{"compound": "Pb4SnSe2Te3", "space_group": "No. 160", "system": "ε_biax = -4.5% in the (0001) plane, all other strains zero", "method": "MACE-MPA-0 (machine-learned potential)", "energy relative to the unstrained structure [meV/atom]": 40.12, "average in-plane stress (σxx + σyy)/2 (tensile > 0) [GPa]": -4.820}
{"compound": "LaCuSnS3", "space_group": "No. 11", "system": "biaxial ε∥ = +1%, (001) plane", "method": "DFT (PBEsol)", "energy relative to the unstrained structure [meV/atom]": 0.815, "average in-plane stress (σxx + σyy)/2 (tensile > 0) [GPa]": 0.563}
{"compound": "ordered Mg0.4Cd0.6Te", "space_group": "No. 119", "system": "+2.4% strain applied along the [100] axis", "method": "PET-OMat-S (machine-learned potential)", "energy relative to the unstrained structure [meV/atom]": 2.359, "uniaxial tensile stress (negative in compression) [GPa]": 0.884}
{"compound": "ordered Sn0.5Ge0.5O2", "space_group": "No. 65", "system": "biaxial ε∥ = +1.5%, (001) plane", "method": "PET-OMat-S+D3(BJ) (machine-learned potential)", "energy relative to the unstrained structure [meV/atom]": 4.680, "average in-plane stress (σxx + σyy)/2 (tensile > 0) [GPa]": 4.402}
{"compound": "Zn3In2O6", "space_group": "No. 160", "system": "biaxial ε∥ = -1.5%, (0001) plane", "method": "PET-OMAD-S (machine-learned potential)", "energy relative to the unstrained structure [meV/atom]": 5.385, "average in-plane stress (σxx + σyy)/2 (tensile > 0) [GPa]": -4.675}
{"compound": "chalcopyrite zinc germanium phosphide", "system": "biaxial ε∥ = +1.2%, (001) plane", "method": "MACE-MPA-0 (machine-learned potential)", "energy relative to the unstrained structure [meV/atom]": 1.644, "average in-plane stress (σxx + σyy)/2 (tensile > 0) [GPa]": 1.060}
{"compound": "WZ indium arsenide", "system": "ε = +2% along [11-20], all other strain components zero", "method": "r2SCAN+D3(BJ)-ATM+SOC", "energy relative to the unstrained structure [meV/atom]": 3.421, "uniaxial tensile stress (negative in compression) [GPa]": 1.891}
{"compound": "cubic boron arsenide", "space_group": "No. 216", "system": "+1.5% strain applied along the [001] axis", "method": "r2SCAN+D3(BJ)-ATM", "energy relative to the unstrained structure [meV/atom]": 2.542, "uniaxial tensile stress (negative in compression) [GPa]": 4.021}
{"compound": "hexagonal InGaO3", "system": "[0001], [11-20] shear strain component = +1.5%", "method": "r2SCAN+D4", "energy relative to the unstrained structure [meV/atom]": 0.826, "shear stress component [GPa]": 1.544}
{"compound": "BaPbBO3Br", "space_group": "P3", "system": "+1.2% biaxial strain in the (0001) plane", "method": "DFT (PBEsol)", "energy relative to the unstrained structure [meV/atom]": 1.624, "average in-plane stress (σxx + σyy)/2 (tensile > 0) [GPa]": 0.967}
{"compound": "LiO (lithium peroxide)", "space_group": "No. 136", "system": "ε_biax = -3% in the (001) plane, all other strains zero", "method": "PBEsol+D3(BJ)", "remark": "doubtful: it relaxed to a cell whose proportions differ from the given one's by over 8%", "energy relative to the unstrained structure [meV/atom]": 4.600, "average in-plane stress (σxx + σyy)/2 (tensile > 0) [GPa]": -2.802}
{"compound": "CaBiAsO6", "space_group": "No. 149", "system": "biaxial ε∥ = +1%, (11-20) plane", "method": "r2SCAN meta-GGA", "energy relative to the unstrained structure [meV/atom]": 1.348, "average in-plane stress (σxx + σyy)/2 (tensile > 0) [GPa]": 1.628}